DFT results

| Compound | Space group | System | Theory | Remark | Result |
|---|---|---|---|---|---|
| ZrNBr | Pmmn | sheet, 2 layers | LDA | - | directional harmonic mean hole mass ⟨1/mh*⟩⁻¹ 0.479 m₀ |
| GeS2 | P42/nmc | sheet, 4 layers | PBE+D3(BJ) | doubtful | directional harmonic mean hole mass ⟨1/mh*⟩⁻¹ 0.696 m₀ |
| BeAl2O4 (beryllium aluminate) | P21/m | - | PBEsol | - | directional harmonic mean hole mass ⟨1/mh*⟩⁻¹ 2.295 m₀ |
| H4MnO2BrCl | Cm | - | PBE | doubtful | directional harmonic mean hole mass ⟨1/mh*⟩⁻¹ 1.985 m₀ |
| LaBiO2I2 | P4mm | - | PBE+D3(BJ) | - | directional harmonic mean hole mass ⟨1/mh*⟩⁻¹ 0.760 m₀; modulus of rigidity (Hill average) 20.91 GPa; modulus of elasticity (Hill average) 51.78 GPa; C11 101.3 GPa; C12 33.49 GPa |
| ordered Zr0.5Ti0.5CoSb | P-4m2 | - | PBEsol | - | directional harmonic mean hole mass ⟨1/mh*⟩⁻¹ 1.155 m₀; mixing enthalpy with respect to F-43m TiCoSb and F-43m ZrCoSb 17.94 meV per atom |
| TiZr2SiO8 | C2/m | - | PBE | - | directional harmonic mean hole mass ⟨1/mh*⟩⁻¹ 2.075 m₀; maximum zone-centre phonon frequency ω_max of the modelled cell 785.7 1/cm |
| MgZn5O6 | P3m1 | - | r²SCAN | - | directional harmonic mean hole mass ⟨1/mh*⟩⁻¹ 0.727 m₀ |
| WMoS4 | Cm | sheet, 2 layers | LDA | - | directional harmonic mean hole mass ⟨1/mh*⟩⁻¹ 0.841 m₀ |
| NaLiCu2TiSe4 | P-42m | - | LDA | doubtful | directional harmonic mean hole mass ⟨1/mh*⟩⁻¹ 0.684 m₀ |
| PbGe3STe3 | Pm | - | rev-vdW-DF2 | doubtful | directional harmonic mean hole mass ⟨1/mh*⟩⁻¹ 0.837 m₀ |
| InSe (indium monoselenide) | R3m | two-dimensional structure, 1 layer | LDA | - | directional harmonic mean hole mass ⟨1/mh*⟩⁻¹ 4.059 m₀ |
| ordered ZnGeAs0.5P1.5 | C2 | - | PBE | - | directional harmonic mean hole mass ⟨1/mh*⟩⁻¹ 0.154 m₀; mixing enthalpy with respect to I-42d ZnGeAs2 and I-42d ZnGeP2 4.022 meV per atom |
| Y2Sc2InN5 | C2/m | - | LDA | - | directional harmonic mean hole mass ⟨1/mh*⟩⁻¹ 0.538 m₀ |
| La4Sc3InO12 | P-1 | - | PBE | doubtful | directional harmonic mean hole mass ⟨1/mh*⟩⁻¹ 1.504 m₀ |
| Pd3P2S8 | P-3m1 | sheet, 2 layers | PBE+D3(BJ) | - | directional harmonic mean hole mass ⟨1/mh*⟩⁻¹ 1.148 m₀ |
| SnPb2Mg3Se6 | C2/m | - | PBEsol | - | directional harmonic mean hole mass ⟨1/mh*⟩⁻¹ 0.229 m₀ |
| SnSi2N4 | P21/m | - | r²SCAN | - | directional harmonic mean hole mass ⟨1/mh*⟩⁻¹ 1.295 m₀ |
| Cd6S5Se | P1 | - | LDA | - | directional harmonic mean hole mass ⟨1/mh*⟩⁻¹ 0.275 m₀ |
| ordered Sn0.25Si0.5Ge0.25O2 | C2 | - | PBE+D3 | - | directional harmonic mean hole mass ⟨1/mh*⟩⁻¹ 3.443 m₀ |
| SrPb2F6 | P-3m1 | - | PBEsol | doubtful | directional harmonic mean hole mass ⟨1/mh*⟩⁻¹ 4.837 m₀ |
| ordered NaMgSb0.25P0.75 | Cm | - | r²SCAN | - | directional harmonic mean hole mass ⟨1/mh*⟩⁻¹ 0.351 m₀; mixing enthalpy with respect to P63mc NaMgP and P63mc NaMgSb 22.35 meV per atom |
| hexagonal molybdenum ditelluride | - | two-dimensional structure, 2 layers | rev-vdW-DF2 | doubtful | directional harmonic mean hole mass ⟨1/mh*⟩⁻¹ 4.400 m₀ |
| LiAuI4 | P21/c | two-dimensional structure, 2 layers | PBEsol+D3 | - | directional harmonic mean hole mass ⟨1/mh*⟩⁻¹ 0.993 m₀ |